When tetragonal Ti3TaMn2 [P4/mmm, No. 123] is calculated with MACE-MPA-0 (machine-learned potential), the compression modulus is 165 GPa.